HSE06 run on (100)-oriented tetragonal Ag3Au4Pd surface [I4/mmm], slab thickness = 4.0 Å finished: N(E) within ~0.2 eV of E_F = 0.202 states/eV per atom
HISS run on (100)-oriented orthorhombic Cu2SiSe3 surface [Imm2], slab thickness = 11.7 Å finished: VBM depth below vacuum = 6.1 eV
PBEsol run on (100)-oriented orthorhombic Ni3Co4 surface [Immm], slab thickness = 3.6 Å finished: N(E) within ~0.2 eV of E_F = 1.368 states/eV per atom, spin polarisation in the vicinity of the Fermi level = -73.28 %, largest atomic spin magnetic moment = 1.889 μ_B
HSE06 run on (101)-oriented tetragonal Mo4VGe3 surface [I4/mcm], slab thickness = 8.7 Å finished: N(E) within ~0.2 eV of E_F = 0.492 states/eV per atom
r²SCAN run on orthorhombic Sc4P3S [Cmmm] finished: mean atomic volume = 19 Å3/atom
HSE06 run on Mn2PAs [Pmn21], (010) surface, 10.6 Å film finished: net spin moment = 1.5 Bohr magnetons per atom
PBEsol run on orthorhombic ordered BaSe0.5Te0.5 [Pmmn] finished: computed band gap E_g = 1.5 eV
r²SCAN run on orthorhombic AgCs2As [Cmcm], neutral antisite Cs on the Ag sublattice, supercell size: 32 atoms finished: average outward movement of the atoms coordinating the defect site = 0.365 Å, maximum host-atom displacement = 0.439 Å
PBEsol run on orthorhombic IrTiHf2O8 [Cmm2] (remark: doubtful) finished: formation energy per atom = -2.7 eV atom⁻¹
r²SCAN run on tetragonal Rh2IrTi3 [P4/mmm] finished: N(E) within ~0.2 eV of E_F = 1.023 states/eV per atom
HSE06 run on (11-20)-oriented rhombohedral LuNaO2 surface [R-3m], slab thickness = 9.9 Å finished: computed smallest direct gap = 3.683 eV
r²SCAN+rVV10 run on trigonal Fe2LaBa3O9 [P-3m1], neutral missing Fe atom, supercell size: 30 atoms finished: N(E) within ~0.4 eV of E_F = 0.229 states/eV per atom, spin polarisation in the vicinity of the Fermi level = -83.39 %, total spin moment per cell = 12 μ_B, largest atomic spin magnetic moment = 2.503 μ_B